{"formula": "Si(110), with one H on each top Si atom", "case": "etch step (*Si)(*SiH)SiBr2 + Br2(g) → (*SiH)SiBr3 + *SiBr (Br2 breaking the Si-Si back bond; once the site has reacted with 1 HBr), 1.25 nm² cell", "xc": "r²SCAN+rVV10", "remark": "the group breaks off before the etchant binds; so low a frequency is only rough", "lower bound on the transition state's imaginary frequency [cm-1]": 75}